SiF* on Si-terminated tetragonal WSi2(112) with Cl* preadsorbed at 4.8 nm⁻², 1.24 nm² cell by r²SCAN+rVV10//rev-vdW-DF2 (remark: the same calculation in rev-vdW-DF2 missed its lab check on clean surfaces; the surface itself rearranges) → E_ads − E_ads(clean surface), positive if weaker -0.22 eV
AlMo3 in Pm-3n, Cr_Al by PBEsol on r²SCAN geometries (remark: not checked against measurements) → solution energy of Cr relative to bulk Cr and bulk Al 1.80 eV
m-Hf0.5Zr0.5O2 (111) slab in vacuum (P21/c, 6 cation layers), Hf and Zr in alternate planes, bare, doped with 2 N for O and 1 O vacancy per 49 Å² cell, dopants in the second cation layer by PBEsol on r²SCAN+rVV10 geometries (remark: the same calculation in r2SCAN+rVV10 missed its lab check; includes a lasting rearrangement of the host) → seg. energy w.r.t. film centre (negative = favourable) -0.365 eV per N
a-HfAl2O5, reaction Hf-O + H2 → Hf-H + H-O of one molecule with one Hf-O bond, at one 2.11 Å bond picked as typical, with the attacked Hf bonded to 8 O, and the leaving O to 2 Al and 1 Hf at angles of 106° and 113° to the bond, at the transition state by r²SCAN+rVV10 (remark: a learned potential made the glass; other bonds change too; the attacked bond doesn't fully break) → partial charge of the attacked hafnium from Bader analysis 2.59 e, Bader charge q(O) of the leaving atom -1.48 e, AIM charge on the attacking hydrogen atom from the reactant molecule -0.47 e, net Bader charge on the transferring H 0.49 e
α-aluminum oxide in R-3c, Ca_Al-H_i pair, in its lowest form at each charge by hybrid DFT (HSE06) (remark: not checked against measurements) → defect relaxation volume in charge state +2 at EF = E_VBM 17.1 Å3, relaxation volume in charge state +2 with the Fermi level at the conduction band minimum 33.5 Å3
wurtzite AlN in P63mc, Co on Al's site, charge -2, spin 1, about C1 symmetry, nucleus: Al with 4 N at 1.88 to 1.89 Å, 5.02 Å from the atom with the most spin by hybrid DFT (HSE06) → ²⁷Al quadrupolar coupling constant -0.41 MHz, net unpaired spin inside the atomic Voronoi polyhedron 0.002 electrons, s-projected spin magnetization within the atom's PAW sphere 0.001 electrons, integrated p spin density inside the atomic PAW sphere 0.001 electrons
polar orthorhombic (Pca21) HfO2 with Y on 6.25% of the cation sites and compensating vacancies on 1.56% of the O sites, clamped to the polar phase's (111) plane at -3% biaxial strain, in its own lowest orientation, one quasi-random Hf30Y2O63 cell by DFT (PBEsol) (remark: not checked against measurements) → shortest cell edge in the pseudocubic setting 5.006 Å, median of the three pseudocubic lattice parameters 5.041 Å, longest pseudocubic lattice parameter 5.172 Å
interstitial H in amorphous In-Ga-Sn oxide (In:Ga:Sn = 4:1:1), mean over sites by HSE06 + transition-state theory with r²SCAN prefactors (remark: a learned potential made the glass; not checked against measurements; in r2SCAN it would probably ionise first at most sites) → log10 rate constant (s⁻¹) at 100 °C for M–H → M′–H transfer over the lowest barrier, q = -1 2.2, log10 rate constant (s⁻¹) at 250 °C for M–H → M′–H transfer over the lowest barrier, q = -1 5.3, log10 rate constant (s⁻¹) at 400 °C for M–H → M′–H transfer over the lowest barrier, q = -1 7.1
NH3 adsorbed on Ru(0001) precovered with 1.3 hfac per nm², 1.59 nm² cell, hfac: hexafluoroacetylacetonate by rev-vdW-DF2 (remark: this method missed its lab check on clean surfaces; the clean surface's cell may differ in width) → E_ads − E_ads(clean surface), positive if weaker -0.46 eV
cobalt disilicide (CoSi2) in Fm-3m, rhodium diffusing by the vacancy mechanism, on Co's site, paired with a vacancy of Co by DFT (r2SCAN) → Bader charge on Rh in the most stable configuration -1.73 e, Rh magnetic moment in the lowest-energy configuration 0 μ_B, defect-induced volume change upon relaxation, lowest-energy state 3.0 Å3, minimum Rh-Si distance in the ground state 2.41 Å
transfer of one oxygen atom from O3* to the surface, leaving O2*, on Ir(111) initially covered with 1.2 EtCp groups/nm², 1.61 nm² cell by optB88-vdW//rev-vdW-DF2 (remark: the same calculation in rev-vdW-DF2 missed its lab check on clean surfaces' barriers; an adsorbed state may be short-lived; it may split as it lands; no saddle, as the path falls straight to the products) → ΔE_max of the proposed path vs. adsorbed reactant 0.06 eV
amorphous In-Ga-Zn oxide (In:Ga:Zn = 1:3:2), In atom (bonded to 6 O; 3.93 Å from the defect) at interstitial H (charge -1; as a hydroxyl; nearest metals Ga at 2.5 Å, Zn at 2.5 Å, Zn at 2.6 Å, Ga at 2.7 Å and In at 2.9 Å) by DFT (r2SCAN) (remark: such values missed their lab check, which had only other elements; a learned potential made the glass; metals trap two of the electrons, and in HSE06 such forms are almost never as stable as charge +1; includes a lasting rearrangement of the glass) → ¹¹⁵In NMR quadrupolar coupling parameter C_Q -76 MHz, η (EFG) 0.67
amorphous InGaZnO4 generated with a cooling rate of 3 K/ps, O atom (neighbours Zn at 1.96 Å (which has 5 O), Zn at 2.01 Å (4 O), Zn at 2.09 Å (4 O), In at 2.13 Å (5 O)), defect-free, quenched sample 7, 1 eV broadening, energy scale calibrated to ZnO's measured peak by r²SCAN with a full core hole (remark: not checked against measurements; a learned potential made the glass) → O K-edge absorption intensity at the top of peak 1 of 4 (as a cross section) 1.35 Mb, oxygen K-edge photoabsorption cross section at peak 2 of 4 0.76 Mb, O K-edge XAS peak height (absolute cross section, 3rd of 4 peaks) 0.60 Mb, O K-edge XAS intensity at the top of peak 4 of 4 (as a cross section) 0.38 Mb
P-doped InGaZnO4 (R3m, 11.1% of Ga sites substituted, 1.4×10²¹ cm⁻³), crystal with Ga and Zn in separate layers, periodic array of neutral dopants, at the undoped r2SCAN lattice, site symmetry m, no spin-orbit coupling by HSE06 on r²SCAN geometries (remark: not checked against measurements; another form is close in energy, and other methods may prefer it) → relative band velocity at EF (doped/undoped, with the dopant-array band-folding correction) 1.02, unfolded spectral weight at the Fermi level 94 %, P-derived fraction of the band at the Fermi level EF 1.8 %, projected weight of the undoped band on the atom to be replaced, at the Fermi surface 2.1 %
gaseous B(iPr)Cl2, name: dichloro(isopropyl)borane by binary-encounter-Bethe (BEB) theory on G0W0 levels//ωB97X-D3(BJ) (remark: not checked against measurements) → total cross section for ionization by electron impact at 12 eV 0.123 Å², total cross section for ionization by electron impact at 15 eV 1.83 Å², total cross section for ionization by electron impact at 20 eV 5.91 Å², total cross section for ionization by electron impact at 30 eV 11.7 Å², total cross section for ionization by electron impact at 50 eV 16.4 Å², total cross section for ionization by electron impact at 70 eV 17.2 Å²
interstitial B at the Σ5 (210)[001] symmetric tilt grain boundary in fcc Cu, one B atom per 0.14 nm² of boundary, pulled along its normal at 0 K with the lateral lattice held, 30-site bicrystal 3.6 Å across at its narrowest with boundaries 12 Å apart, strain counted from the clean bicrystal's length, tension positive by DFT (PBEsol) (remark: not fully relaxed) → normal stress at 29.25% elongation 15.3 GPa, normal stress at 30% elongation 15.2 GPa
CoCp2 adsorbed on bare W(110), coverage 0.88 per nm², intact by rev-vdW-DF2 (remark: the same calculation in r2SCAN+rVV10 missed its lab check; partly dissociated, with a bond stretched by over 18%) → energy of adsorption, negative when adsorption is favorable -4.76 eV
gas-phase reaction of Sn(N(CH3)2)4 with OH to form Sn(CH3NCH2)(N(CH3)2)3 and H2O by ωB97X-D3(BJ) → entropy change of the reaction at 298 K and 1 bar 30.2 J/(mol K), ΔZPE_rxn -2.6 kJ/mol
Si dangling bond (backed by three O) with added NH2 near the interface of SiO2 on Si0.5Ge0.5(001) strained to Si, 3.2 Å into the amorphous SiO2 from interface 2 by hybrid DFT (HSE06) (remark: one site in one model; its depth differs with its charge) → net spin moment of the cell at charge 0 0.00 μ_B
H interstitial near the SiO2/GaN(1-100) interface, 3.5 Å into the amorphous SiO2 from interface 2, bonded to 1 O at charge +1, bonded to 1 Si at charge -1 by hybrid DFT (HSE06) (remark: one site in one model) → net spin moment of the cell at charge -1 0.00 μ_B, shortest bond distance from the H atom, to a neighbouring Si, charge state -1 1.468 Å, IAO partial charge on H (charge state -1) -0.19 e
uncovered (111) face of rhodium, O atom (in C4CrO4; bonded to C, and to Rh of the surface; one of 2 alike) of reacted Cr(CO)6 (split into C4CrO4 (on Rh) and 2 × CO (on Rh)), coverage 1.01 per nm² by PBEsol ΔSCF on r²SCAN+rVV10 geometries (remark: its lab check passed, but had no case like this; other products may be lower) → O 1s binding energy (referenced to the Fermi level, calibrated to one measured line) 531.12 eV
C interstitial near the nitrided SiO2/4H-SiC interface on the polar (0001) and (000-1) faces, 1.8 Å into the amorphous SiO2 from interface 1, the Si face, (0001), of 4H-SiC against nitrided SiO2, bonded to 1 C + 1 H at charge +2, bonded to 1 C + 2 Si at charge -2 by hybrid DFT (HSE06) (remark: one site in one model; a metastable level; the defect moves or rebonds away from this site; this method missed its lab check) → +1/0 trap level above the valence band edge of 4H-SiC 0.51 eV, depth of the +1/0 charge transition level below the conduction band edge of 4H-SiC 2.63 eV, (+1/0) charge transition level above the VBM of amorphous SiO2 3.05 eV, separation between the amorphous SiO2 conduction-band edge and the +1/0 trap level, EC − Et 4.42 eV
amorphous In-Ga-Zn oxide (In:Ga:Zn = 1:1:2), Zn atom (bonded to 4 O; 3.95 Å from the defect) at interstitial H (charge +1; as a hydroxyl; nearest metals Ga at 2.4 Å, Zn at 2.5 Å, Ga at 2.7 Å, Zn at 2.8 Å and In at 2.9 Å) by DFT (r2SCAN) (remark: such values missed their lab check; a learned potential made the glass) → C_Q(⁶⁷Zn) 24.4 MHz, η (EFG) 0.50
4H-silicon carbide, S_Si, 4H polytype, charge -1, spin 1/2, on the quasi-cubic site of Si, about Cs symmetry, nucleus: C with 4 Si at 1.88 to 1.92 Å, 3.14 Å from the atom with the most spin by hybrid DFT (HSE06) → ¹³C hyperfine tensor eigenvalue with the smallest absolute value 41.3 MHz, ¹³C hyperfine tensor eigenvalue with the second-largest absolute value 41.3 MHz, ¹³C hyperfine principal value Azz (largest in magnitude) 43.9 MHz, core contribution to A_iso(¹³C) 0.39 MHz
distorted cubic TaN(100) without adsorbates, C atom (bonded to H and 2 C, and to Ta of the surface) of intact adsorbed Pt(MeCp)Me3, coverage 0.65 per nm² by r²SCAN ΔSCF on r²SCAN+rVV10 geometries (remark: not checked against measurements; the thin slab distorts; the surface is metastable, as it has a lower form; partly dissociated, with a bond stretched by over 18%; the slab is probably too thin, so it may be 0.4 eV off) → core-level C 1s binding-energy shift (relative to C bonded to H, 2 C and Pt in gaseous Pt(MeCp)Me3, 1.41, 1.43 and 2.33 Å from its heavy neighbours, after adding the adsorbate-free surface's work function) -2.83 eV, initial-state part of the C 1s shift (relative to C bonded to H, 2 C and Pt in gaseous Pt(MeCp)Me3, 1.41, 1.43 and 2.33 Å from its heavy neighbours, after adding the adsorbate-free surface's work function) -1.07 eV, final-state (screening) part of the C 1s shift (relative to C bonded to H, 2 C and Pt in gaseous Pt(MeCp)Me3, 1.41, 1.43 and 2.33 Å from its heavy neighbours, after adding the adsorbate-free surface's work function) -1.76 eV
iridium monosilicide (IrSi) in Pnma, I_i, most stable site, I taken from I2 gas by r²SCAN+rVV10 on rescaled r²SCAN geometries (remark: not checked against measurements; the lowest interstitial has a host atom off its site, which may take a high barrier to reach; the small cell strains the interstitial, raising its energy) → energy of solution ΔE_sol (ZPE not included) 5.69 eV, energy of solution corrected for zero-point vibrations using r2SCAN frequencies 5.71 eV
the aqueous cleavage of the Si-H bond of Si(SiH3)(OH)2-H (a cluster model of silicon) by F⁻ with NH4⁺, 3 further explicit waters, etchant at 1 mol/L, its parts already together, associative path by ωB97M-V/SMD//B3LYP-D4 (remark: this method missed its lab check) → gas-phase electronic term ΔE‡_gas of the Gibbs energy of activation at 25 °C -28.6 kJ/mol, continuum solvation correction ΔΔG_solv to the free-energy barrier at 25 °C 42.7 kJ/mol, ZPE contribution to ΔG‡ at 25 °C -4.2 kJ/mol, thermal enthalpy contribution to the Gibbs free energy of activation at 25 °C -1.3 kJ/mol, contribution of the entropy of activation to ΔG‡ at 25 °C (−TΔS‡) 55.5 kJ/mol
bare Pt(111), Cl atom (in Cl4W; bonded to W; one of 3 alike) of the adsorbed product of the step WCl5 → WCl4* + Cl*, coverage 0.94 per nm² by PBEsol ΔSCF on r²SCAN+rVV10 geometries (remark: not checked against measurements; the program warned about the relaxation's electronic state; the product may have lower forms) → ΔBE(Cl 2p3/2) vs. Cl bonded to H in HCl(g) (adsorbate-free surface work function Φ added) -3.44 eV
a-InGaZnO (In:Ga:Zn = 2:3:1), Ga atom (bonded to 4 O; 3.14 Å from the defect) at an O vacancy holding two H (charge 0; as two H on metals; the missing O was bonded to 1 In and 2 Ga; nearest metals Ga at 1.8 Å, In at 2.2 Å, Ga at 2.4 Å, Ga at 3.4 Å and Ga at 3.8 Å) by DFT (r2SCAN) (remark: such values missed their lab check; a learned potential made the glass) → C_Q (e²qQ/h) of ⁷¹Ga 9.0 MHz, η (EFG) 0.24
bare Ta(110), ordered monolayer of the phosphonic acid C6H7O3P (R-PO(OH)2 → RPO3* + H2, R = phenyl), 4.35 molecules per nm², 2 per cell by r²SCAN+rVV10 on rev-vdW-DF2 geometries (remark: this kind of calculation missed its lab check; such changes were mostly too negative) → ΔΦ -2.45 eV
Mo(N(CH3)2)4 adsorbed on Si-terminated tetragonal MoSi2(112) precovered with 3.6 N(CH3)2 per nm², 1.65 nm² cell by RPBE//rev-vdW-DF2 (remark: the same calculation in rev-vdW-DF2 missed its lab check on clean surfaces; an adsorbed state may be short-lived; it binds differently on the clean surface) → E_ads − E_ads(clean surface), positive if weaker 0.61 eV
isolated neutral Re–Ir atom pair, lowest electronic state found, spin-unrestricted by scalar-relativistic ωB97M-V (remark: unlike r2SCAN's) → number of excess majority-spin electrons at a distance of 0.6 Å 0.00, number of excess majority-spin electrons at a distance of 0.7 Å 4, number of excess majority-spin electrons at a distance of 0.8 Å 4